Computed values

At the r2SCAN+rVV10 level, chromium niobium selenide (CrNbSe₄) (#10) shows a field gradient Vzz (Cr) of -2.64 ×10²¹ V/m², a field gradient's asymmetry (Cr) of 0.66, a quadrupole coupling size (Cr) of 9.57 MHz, a highest NQR line (Cr) of 5.12 MHz, a field gradient Vzz (Nb) of -5.90 ×10²¹ V/m² and a field gradient's asymmetry (Nb) of 0.47.